DFT results

* MgPb3S4 (R-3m): DFT-HSE06 density 6.622 g cm⁻³, average nearest-neighbour interatomic distance 2.863 Å, a-axis lattice constant 4.072 Å, unit-cell parameter c 40.56 Å, average distance from the Mg site to its 6 nearest neighbors 2.718 Å
* InCu2Ta (Fm-3m), +2% biaxial strain in the (110) plane: DFT-r2SCAN density 11.28 g cm⁻³, average nearest-neighbour interatomic distance 2.688 Å, shortest Cu–X distance (X in the first shell) 2.687 Å, largest Cu–ligand distance in the first coordination shell 2.763 Å, perpendicular strain ε_⊥ along the (110) normal -1.934 %
* Rb2LiNaS2 (C2): DFT-PBEsol density 2.539 g cm⁻³, average nearest-neighbour interatomic distance 2.653 Å, a-axis lattice constant 7.987 Å, b-axis lattice constant 6.484 Å, unit-cell parameter c 6.718 Å, conventional-cell β 94.97 degrees
* NiAuTe2 (R-3m): DFT-r2SCAN density 9.987 g cm⁻³, average nearest-neighbour interatomic distance 2.702 Å, a-axis lattice constant 3.848 Å, unit-cell parameter c 19.87 Å, average distance from the Au site to its 6 nearest neighbors 2.931 Å
* Cd5HgS4Te2 (P3m1): DFT-r2SCAN density 5.553 g cm⁻³, average nearest-neighbour interatomic distance 2.614 Å, a-axis lattice constant 4.323 Å, unit-cell parameter c 21.18 Å, average distance from the Hg site to its 4 nearest neighbors 2.601 Å
* HfGe3O8 (Cmmm): DFT-r2SCAN density 7.169 g cm⁻³, average nearest-neighbour interatomic distance 1.911 Å, a-axis lattice constant 6.327 Å, b-axis lattice constant 6.452 Å, unit-cell parameter c 5.950 Å, average distance from the Hf site to its 6 nearest neighbors 2.042 Å
* Pb5SnS2Se4 (C2/m): DFT-PBEsol density 7.822 g cm⁻³, average nearest-neighbour interatomic distance 2.966 Å, a-axis lattice constant 7.373 Å, b-axis lattice constant 12.74 Å, unit-cell parameter c 7.362 Å, conventional-cell β 109.6 degrees
* Ag3PtCu2Al2 (Fmmm): DFT-r2SCAN density 9.862 g cm⁻³, average nearest-neighbour interatomic distance 2.686 Å, a-axis lattice constant 7.328 Å, b-axis lattice constant 7.859 Å, unit-cell parameter c 8.184 Å, average nearest-neighbor distance around Pt (CN = 12) 2.756 Å
* V4InSnC2 (P-6m2): DFT-r2SCAN density 7.205 g cm⁻³, average nearest-neighbour interatomic distance 2.247 Å, a-axis lattice constant 3.048 Å, unit-cell parameter c 13.21 Å, average distance from the In site to its 12 nearest neighbors 2.979 Å
* NbSi3C4 (P3m1): DFT-r2SCAN density 4.137 g cm⁻³, average nearest-neighbour interatomic distance 1.918 Å, a-axis lattice constant 3.134 Å, unit-cell parameter c 10.63 Å, average distance from the Nb site to its 4 nearest neighbors 2.076 Å
* KSbO2 (C2/c): DFT-r2SCAN density 4.260 g cm⁻³, average nearest-neighbour interatomic distance 2.149 Å, a-axis lattice constant 7.876 Å, b-axis lattice constant 8.315 Å, unit-cell parameter c 5.588 Å, conventional-cell β 124.7 degrees
* ZnAgRuV (F-43m): DFT-r2SCAN density 9.351 g cm⁻³, average nearest-neighbour interatomic distance 2.657 Å, a-axis lattice constant 6.136 Å, average distance from the Ag site to its 8 nearest neighbors 2.657 Å
* HgSr2I4 (R-3m): r2SCAN+rVV10 density 4.653 g cm⁻³, average nearest-neighbour interatomic distance 3.373 Å, a-axis lattice constant 4.718 Å, unit-cell parameter c 49.06 Å, average distance from the Sr site to its 6 nearest neighbors 3.278 Å
* ZnLi2GeTe4 (I-4): DFT-r2SCAN density 4.586 g cm⁻³, average nearest-neighbour interatomic distance 2.650 Å, a-axis lattice constant 6.389 Å, unit-cell parameter c 11.75 Å, average distance from the Li site to its 4 nearest neighbors 2.771 Å
* SnZn2Sc3 (P4/mmm): DFT-r2SCAN density 5.378 g cm⁻³, average nearest-neighbour interatomic distance 2.914 Å, a-axis lattice constant 3.367 Å, unit-cell parameter c 10.47 Å, average distance from the Sn site to its 14 nearest neighbors 3.251 Å
* ZrTiGe (I4/mmm): DFT-r2SCAN density 6.404 g cm⁻³, average nearest-neighbour interatomic distance 2.637 Å, a-axis lattice constant 3.853 Å, unit-cell parameter c 14.79 Å, average distance from the Zr site to its 8 nearest neighbors 2.812 Å
* SnSrN2O8 (C2/m): DFT-r2SCAN density 4.294 g cm⁻³, average nearest-neighbour interatomic distance 1.518 Å, a-axis lattice constant 7.604 Å, b-axis lattice constant 4.923 Å, unit-cell parameter c 7.533 Å, conventional-cell β 96.43 degrees
* WAg2Te4 (I-42m): r2SCAN+rVV10 density 6.926 g cm⁻³, average nearest-neighbour interatomic distance 2.631 Å, a-axis lattice constant 6.128 Å, unit-cell parameter c 11.62 Å, average distance from the Te site to its 3 nearest neighbors 2.686 Å
* K2Fr2OCl2 (I4/mmm): DFT-HSE06 density 4.120 g cm⁻³, average nearest-neighbour interatomic distance 2.905 Å, a-axis lattice constant 5.241 Å, unit-cell parameter c 17.94 Å, average nearest-neighbor distance around Cl (CN = 9) 3.633 Å
* SnSTe (P21/c): r2SCAN+D3(BJ) density 4.612 g cm⁻³, average nearest-neighbour interatomic distance 2.540 Å, a-axis lattice constant 7.429 Å, b-axis lattice constant 8.094 Å, unit-cell parameter c 7.212 Å, conventional-cell β 112.4 degrees
* HfNi2As2 (P-3m1): DFT-r2SCAN density 9.380 g cm⁻³, average nearest-neighbour interatomic distance 2.388 Å, a-axis lattice constant 3.933 Å, unit-cell parameter c 5.890 Å, average distance from the Ni site to its 4 nearest neighbors 2.317 Å
* K3NaSiCN4 (Cm): DFT-r2SCAN density 2.077 g cm⁻³, average nearest-neighbour interatomic distance 1.917 Å, a-axis lattice constant 11.88 Å, b-axis lattice constant 5.572 Å, unit-cell parameter c 5.728 Å, conventional-cell β 94.14 degrees
* Bi2In2S5 (P-3m1): r2SCAN+D3(BJ) density 6.138 g cm⁻³, average nearest-neighbour interatomic distance 2.755 Å, a-axis lattice constant 4.013 Å, unit-cell parameter c 15.67 Å, mean first-shell distance at the S site 2.828 Å
* zinc telluride (ZnTe) (P-3m1): r2SCAN+D3(BJ) density 5.698 g cm⁻³, average nearest-neighbour interatomic distance 2.642 Å, a-axis lattice constant 4.267 Å, average distance from the Zn site to its 7 nearest neighbors 2.843 Å [experiment: ZnTe (F-43m): density 5.72 g/cm³]
* inverse Heusler Fe2CoSi (F-43m), +1.5% biaxial strain in the (001) plane: DFT-r2SCAN density 7.549 g cm⁻³, average nearest-neighbour interatomic distance 2.422 Å, shortest Fe–X distance (X in the first shell) 2.422 Å, largest Fe–ligand distance in the first coordination shell 2.422 Å
* W3Nb (Cmcm): DFT-r2SCAN density 16.38 g cm⁻³, average nearest-neighbour interatomic distance 2.758 Å, a-axis lattice constant 6.400 Å, b-axis lattice constant 9.040 Å, unit-cell parameter c 4.518 Å, average distance from the W site to its 8 nearest neighbors 2.767 Å
* GaRbC2O6 (R-3): DFT-r2SCAN density 3.601 g cm⁻³, average nearest-neighbour interatomic distance 1.510 Å, a-axis lattice constant 4.761 Å, unit-cell parameter c 19.39 Å, average distance from the Ga site to its 6 nearest neighbors 1.972 Å
* Rb2SCl4IBr (I4mm): DFT-r2SCAN density 3.316 g cm⁻³, average nearest-neighbour interatomic distance 2.686 Å, a-axis lattice constant 7.447 Å, unit-cell parameter c 9.960 Å, average distance from the Rb site to its 12 nearest neighbors 3.666 Å
* SnGe4C7 (P3m1): DFT-r2SCAN density 5.858 g cm⁻³, average nearest-neighbour interatomic distance 1.823 Å, a-axis lattice constant 2.782 Å, unit-cell parameter c 20.87 Å, average distance from the C site to its 4 nearest neighbors 1.756 Å
* W8Hg (I4/mmm): DFT-r2SCAN density 18.82 g cm⁻³, average nearest-neighbour interatomic distance 2.704 Å, a-axis lattice constant 9.626 Å, unit-cell parameter c 3.182 Å, average distance from the W site to its 14 nearest neighbors 2.950 Å
* Ru2FeNb9 (C2/m): DFT-PBEsol density 9.413 g cm⁻³, average nearest-neighbour interatomic distance 2.738 Å, a-axis lattice constant 9.013 Å, b-axis lattice constant 6.357 Å, unit-cell parameter c 7.103 Å, conventional-cell β 108.5 degrees
* AuNa4IBrCl (P2/m): DFT-r2SCAN density 4.071 g cm⁻³, average nearest-neighbour interatomic distance 2.938 Å, a-axis lattice constant 7.282 Å, b-axis lattice constant 4.229 Å, unit-cell parameter c 7.455 Å, conventional-cell β 109.3 degrees